First-principles data

Q: What does PBEsol give for orthorhombic AlGa2CuIr2Ti3 in Amm2, no. 38?
A: The K0 is 180 GPa.

Q: What does PBEsol give for CdIn4Bi4S in R3m?
A: The K0 is 37 GPa.

Q: What does PBEsol give for orthorhombic AuRb2Br3Cl in Amm2, no. 38?
A: The K0 is 11 GPa.

Q: What does PBEsol give for monoclinic TiTa2ZrSi2 in Cm, no. 8?
A: The K0 is 180 GPa.

Q: What does PET-OMat-S (machine-learned potential) give for AgInSn in Ima2?
A: The K0 is 50 GPa.

Q: What does PET-OMat-S (machine-learned potential) give for orthorhombic Zn2AuLaSi in Imm2, no. 44?
A: The K0 is 87 GPa.

Q: What does PBEsol give for TaNb3V4Al4 in Pmm2?
A: The K0 is 173 GPa.

Task: estimate the SevenNet-l3i5 (machine-learned potential) result for Zn2PSe4 in I-42m.
Answer: K0 34 GPa

Q: What does r²SCAN give for SrAlGaGe2 in I-4m2 (remark: doubtful: it relaxed to a cell whose proportions differ from the given one's by over 8%)?
A: The K0 is 49 GPa.

Q: What does PBEsol give for monoclinic Cd4Se2STe in Pm, no. 6?
A: The K0 is 50 GPa.

Task: estimate the PET-MAD-S 1.6 (machine-learned potential) result for tetragonal Al8Ge in I4/mmm, no. 139.
Answer: K0 81 GPa

Task: estimate the PBEsol result for tetragonal HfLaAs in P4/nmm, no. 129.
Answer: K0 86 GPa

Q: What does MACE-MPA-0 (machine-learned potential) give for Au2InZn3 in P-4m2?
A: The K0 is 63 GPa.

Q: What does PET-OMat-S (machine-learned potential) give for Al8PAs6Sb in R3m?
A: The K0 is 65 GPa.

Task: estimate the PBEsol result for hexagonal TiZr2N in P63/mmc, no. 194.
Answer: K0 141 GPa

Task: estimate the PET-OMat-S (machine-learned potential) result for trigonal Lu2MgC2 in P-3m1, no. 164.
Answer: K0 112 GPa

Q: What does MACE-MPA-0 (machine-learned potential) give for TiSi2C3 in P3m1?
A: The K0 is 180 GPa.

Task: estimate the PBEsol result for hexagonal Cu3Ti in P63/mmc, no. 194.
Answer: K0 157 GPa

Q: What does PET-MAD-S 1.6 (machine-learned potential) give for hexagonal ZrCuY3S7 in P63mc, no. 186?
A: The K0 is 70 GPa.

Task: estimate the MACE-MPA-0 (machine-learned potential) result for orthorhombic KLaPbSeTe2 in Cmcm, no. 63.
Answer: K0 14 GPa

Q: What does PET-OMat-S (machine-learned potential) give for ZrAg2In in P2/m?
A: The K0 is 80 GPa.

Task: estimate the PET-MAD-S 1.6 (machine-learned potential) result for tetragonal SrCd4O5 in I4/m, no. 87.
Answer: K0 125 GPa

Q: What does PBEsol give for Ag2In2SeSTe2 in P1?
A: The K0 is 50 GPa.

Q: What does PBEsol give for tetragonal Ga2CuTi in P4/mmm, no. 123?
A: The K0 is 132 GPa.